Compound  Method  Remark  Reaction energy (each species adsorbed separately) [eV]
the reaction RuO3(OH)* + H* → RuO3* + H2O* on Al-terminated RuAl(100)  RPBE//rev-vdW-DF2  this method puts whole depositions too far uphill  1.03